Within rVV10, substitutional niobium on the silicon site (NbSi) in Heusler Co2MnSi (1 in 8) is found to have a density of electronic states g(E) within roughly 0.4 eV on either side of the Fermi level of 0.418 states/eV per atom, a spin polarisation near the Fermi level of 50.38 %, a total spin moment per cell of 40.99 Bohr magnetons and a largest local magnetic moment (spin contribution) of 3.049 Bohr magnetons.

Within r2SCAN meta-GGA, Ag3Cu5Pd (space group Imm2) is found to have a density of electronic states g(E) within roughly 0.4 eV on either side of the Fermi level of 0.270 states/eV per atom and a ΔE_mix vs. I4/mmm PdCu8 and I4/mmm PdAg8 of 90.38 meV/atom.

Sc substituting for Ni in NiAl2O4 (space group I41/amd) (1 in 4) was studied in HSE06 hybrid DFT, where its density of electronic states g(E) within roughly 0.4 eV on either side of the Fermi level equals 0.020 states/eV per atom, its spin polarisation near the Fermi level equals -100 %, its total spin moment per cell equals 5 Bohr magnetons and its largest local magnetic moment (spin contribution) equals 1.693 Bohr magnetons.

Within r2SCAN+rVV10+SOC, Au2MgSn (space group P4/mmm) is found to have a density of electronic states g(E) within roughly 0.4 eV on either side of the Fermi level of 0.307 states/eV per atom.

Within optB88-vdW, a neutral gold vacancy (VAu) (next to 2 Au, 6 Ni and 4 Sn) in Au2CuNi3Sn2 (space group Pm) (32-atom cell) is found to have a density of electronic states g(E) within roughly 0.4 eV on either side of the Fermi level of 0.587 states/eV per atom.

Within r2SCAN meta-GGA, a neutral Zn vacancy (site 1 of 3) in LaZn4 (space group Cmcm) (30-atom cell) is found to have a density of electronic states g(E) within roughly 0.4 eV on either side of the Fermi level of 0.584 states/eV per atom.

B1 plutonium monoantimonide was studied in r2SCAN meta-GGA, where its density of electronic states g(E) within roughly 0.4 eV on either side of the Fermi level equals 1.869 states/eV per atom, its spin polarisation near the Fermi level equals 91.81 % and its largest local magnetic moment (spin contribution) equals 4.981 Bohr magnetons. In experiments on it, the ordered moment is 0.63 μB (for Pu).

Within DFT (PBEsol), Ag3O2 (space group R-3m) is found to have a density of electronic states g(E) within roughly 0.4 eV on either side of the Fermi level of 0.536 states/eV per atom.